DFT results

| formula | system | method | substitution energy [eV] |
|---|---|---|---|
| α-ThSi2-type lanthanum disilicide | Ga dopant on a Si site, 1 in every 20 substituted | PBEsol | -0.13 |